Q: What does PBEsol give for the (010) surface of orthorhombic CoNiSi2 (cobalt nickel silicide) [Pmc2_1] (11.5 Å film)?
A: The E_surf is 3.3 J/m^2.